DFT results

We ran r²SCAN on interstitial Ag in GaAl3P4 in P-43m (an ordered alloy) and found that its nearest-neighbour distance d_NN of Ag (neighbour: P), charge -1 is 2.33 angstrom.